Computed values

Crystal & System & Theory & Remark & ΔBE(In 3d) relative to the In mean in the defect-free film [eV] \\
\hline
amorphous In-Zn oxide (In:Zn = 2:1) & In atom (neighbours O at 2.12, 2.14, 2.15, 2.18, 2.22 and 2.37 Å; nearest metal Zn at 2.88 Å), defect-free, quenched sample 4 & r2SCAN ΔSCF & not checked against measurements; a learned potential made the glass & -0.23 \\
amorphous In-Ga oxide (In:Ga = 1:1) & In atom (with a share of the trapped electrons; neighbours O at 2.02, 2.09 and 2.23 Å; nearest metal Ga at 2.69 Å; 1.57 Å from the defect) at an O vacancy holding one H (charge -1; as H on metal; the missing O was bonded to 3 In and 1 Ga; nearest metals In at 1.6 Å, Ga at 1.7 Å, In at 2.4 Å, In at 2.4 Å and Ga at 3.6 Å) & r2SCAN ΔSCF & not checked against measurements; a learned potential made the glass; metals trap two of the electrons, and in HSE06 such forms are almost never as stable as charge +1; without the cell's charged background, about 0.2 eV higher per unit of positive charge & -0.13 \\